Computed values

r²SCAN+rVV10 run on amorphous WO3, reaction W-O + H2S → W-SH + H-O of one molecule with one W-O bond, at one 1.94 Å bond picked for a low transition state, with the attacked W bonded to 5 O, and the leaving O to 2 W at an angle of 105° to the bond (remark: a learned potential made the glass; other bonds change too; its cells are open ones, with large voids; the attacked bond doesn't fully break; counted from a lower form of the glass) finished: zero-point correction to the transition-state energy (relative to the free gas and the empty glass) = -0.01 eV, zero-point correction to the reaction energy (from the free gas and the empty glass) = 0.14 eV
r²SCAN+rVV10 run on Y2Si2O7 glass, reaction Si-O + NH3 → Si-NH2 + H-O of one molecule with one Si-O bond, at one 1.65 Å bond picked for a low product, with the attacked Si bonded to 4 O, and the leaving O to 1 Si and 2 Y at angles of 92° and 122° to the bond (remark: a learned potential made the glass; other bonds change too; rough, as the saddle's unstable mode wasn't resolved) finished: zero-point correction to the transition-state energy (relative to the free gas and the empty glass) = 0.11 eV